InGa₃N₄(010) (Cm, monoclinic), 4.9 Å film / PET-OMAD-S+D3(BJ) (machine-learned potential) / surface energy 2.04 J/m2
HfSn₂S₅Se (Cm, monoclinic) / PBE+D3(BJ) / lattice constant a 13.26 Å / lattice constant b 3.670 Å / lattice constant c 8.743 Å / density 5.274 g/cm³ / mean distance to the nearest neighbour 2.574 Å / β of the conventional cell 104.2 °
HfCd (P4/nmm, tetragonal) / DFT-PBE (remark: doubtful) / mean Fermi velocity 4.572 10⁵ m/s
CuZn(112̄0) (R3̄m, rhombohedral), 6.5 Å film / DFT-PBEsol / work function 4.04 eV
A15 Mo3Pt (Pm-3n), neutral Pt vacancy, 32-atom cell, Pt-rich / PET-OMat-S (machine-learned potential) / defect formation energy 3.49 eV
Na2CdPb (F-43m), Bi substituting for Cd, 1 in 8 / DFT-PBE (remark: doubtful: it includes the strain energy of another functional's geometry) / substitution energy 0.21 eV
C₂Si(112̄0) (P3m1, trigonal), 5.9 Å film / WC / electron affinity 4.68 eV
CaMgO4 (P21/c) / MACE-MPA-0 (machine-learned potential) / energy of formation -1.96 eV/atom